Calculations on the (111) facet of fcc ruthenium (4.4 Å film) with r2SCAN meta-GGA yield an electronic density of states near the Fermi level (within about 0.2 eV) of 1.279 states/eV per atom.